First-principles data

Compound, Space group, Case, Theory, Remark, Surface energy [J/m2], expt.
KYF4, R-3m, "(11-20) surface, 10.1 Å film", SevenNet-l3i5 (machine-learned potential), -, 0.42, -
GeO4Ti(010) slab, Cmmm, film 13.0 angstroms in thickness, LAK, doubtful: it includes the strain energy of another functional's geometry, 1.13, -
HfTaCN, R3m, "(11-20) surface, 9.5 Å film", SevenNet-0 (machine-learned potential), -, 2.14, -
Cd2PI, R3m, "(11-20) surface, 8.7 Å film", CHGNet 0.3.0 (machine-learned potential), -, 0.18, -
zinc-blende aluminum antimonide(110) slab, -, film 6.6 angstroms in thickness, PW91, doubtful: it includes the strain energy of another functional's geometry, 0.59, -
sodium tetrathiostannate(001) slab, P-42_1c, film 3.5 angstroms in thickness, GGA-PBEsol, -, 0.34, -
CoNiCu, I4mm, "(110) surface, 5.3 Å film", PET-OMat-S (machine-learned potential), -, 2.23, -
O4TiV(100) slab, I-4m2, film 5.7 angstroms in thickness, CHGNet 0.3.0 (machine-learned potential), -, 0.41, -
Li2ClBr, P3m1, "(11-20) surface, 4.0 Å film", GGA-PBEsol, -, 0.18, -
C2HfTa(110) slab, P4/mmm, film 11.3 angstroms in thickness, r2SCAN+rVV10, doubtful: it includes the strain energy of another functional's geometry, 1.99, -
Cu3Ni2(001) slab, C2/m, film 4.0 angstroms in thickness, r2SCAN+rVV10, doubtful: it includes the strain energy of another functional's geometry, 2.81, -
bcc tantalum(111) slab, -, film 13.3 angstroms in thickness, r²SCAN, doubtful: it includes the strain energy of another functional's geometry, 2.98, "Ta (bcc, Im-3m): mean surface energy 2.8 J/m²"
orthorhombic nickel monosilicide(001) slab, Pnma, film 11.0 angstroms in thickness, vdW-DF-cx, doubtful: it includes the strain energy of another functional's geometry, 2.29, -
Mo2Ti(010) slab, Fmmm, film 11.4 angstroms in thickness, PET-OMAD-S (machine-learned potential), -, 2.54, -
MgAl, P2/m, "(001) surface, 7.6 Å film", GGA-PBE, doubtful: it includes the strain energy of another functional's geometry, 0.64, -
AlN4Sc3(11-20) slab, R-3m, film 6.2 angstroms in thickness, r²SCAN, -, 2.62, -
AlGaInN3(100) slab, P2_1, film 9.8 angstroms in thickness, PBEsol+D3(BJ), doubtful: it includes the strain energy of another functional's geometry, 2.35, -
MnP-type palladium monogermanide(010) slab, Pnma, film 7.1 angstroms in thickness, GGA-PBEsol, doubtful: it includes the strain energy of another functional's geometry, 1.29, -
F2NaRb(110) slab, P4/mmm, film 5.3 angstroms in thickness, LDA, -, 0.21, -
monoclinic ZrO2, P21/c, "(001) surface, 10.3 Å film", GGA-PBE, doubtful: it includes the strain energy of another functional's geometry, 1.22, "ZrO2 (monoclinic, P21/c): mean surface energy 2.9 J/m² (surface enthalpy, hydrated surface, averaged over facets, calorimetry on nanoparticles)"
stishovite (silica), P4_2/mnm, "(001) slab, film 8.1 angstroms in thickness", BKS (force field), -, 4.22, "SiO2 (amorphous): mean surface energy 0.259 J/m² (296 K, surface enthalpy, dried precipitated silica gel, heat of solution calorimetry)"
rock-salt lead telluride(001) slab, Fm-3m, film 9.7 angstroms in thickness, SCAN, doubtful: it includes the strain energy of another functional's geometry, 0.25, -
ThCr2Si2-type BaRu2As2, I4/mmm, "(101) surface, 11.9 Å film", GGA-PBE, -, 1.19, -
Ge5MoSiW2(001) slab, C2, film 6.7 angstroms in thickness, GGA-PBEsol, -, 1.65, -